First-principles data

Crystal; Case; Functional; Remark; Result
aqueous-phase reaction SiF₃-Si(SiH₃)₂GeH₃ + F⁻ (Si–Si cleavage, SiGe cluster model); associative pathway, 3 additional explicit waters, etchant concentration 1 mol/L; LC-ωPBE-D3(BJ)/SMD//B3LYP-D4; "this method missed its lab check; in ωB97M-V/SMD it lies below a neighboring minimum, so is no barrier from that side"; Gibbs energy of the fourth transition state relative to the separated reactants (2 H transfers, 25 °C) 23.9 kJ/mol
Si nitride Si-N scission by H₃PO₄ (Si(NH₂)₂(OH)-NHSiH₃ cluster, aqueous phase); no extra explicit H2O, [etchant] = 1 M, associative mechanism; PBE0-D3(BJ)/SMD//B3LYP-D4; this method missed its lab check; "Gibbs energy of the fourth transition state relative to the separated reactants (Si-N breaks, 25 °C) -35.1 kJ/mol; Gibbs energy of the product complex relative to the separated reactants (25 °C) -76.7 kJ/mol"
aqueous reaction Si(OH)F₂-NHSiH₃ + F⁻ + NH₄⁺ (Si–N cleavage, silicon nitride cluster model); extra explicit H2O: 3, etchant: 1 mol/L, preassociated, mechanism: associative; ωB97M-V/SMD//B3LYP-D4; this method missed its lab check; "Gibbs energy of the fourth transition state relative to the separated reactants (Si-N breaks, 25 °C) 17.3 kJ/mol; Gibbs energy of the product complex relative to the separated reactants (25 °C) -32.9 kJ/mol"
HF₂⁻ attack on a SiH₂(GeH₃)-GeH₃ cluster representing SiGe with Si–Ge bond rupture in aqueous medium; associative pathway, 6 additional explicit waters, etchant concentration 1 mol/L; r²SCAN-D4/SMD//B3LYP-D4; "this method missed its lab check; in ωB97M-V/SMD it lies below a neighboring minimum, so is no barrier from that side"; Gibbs energy of the fourth transition state relative to the separated reactants (H transfer, 25 °C) 64.8 kJ/mol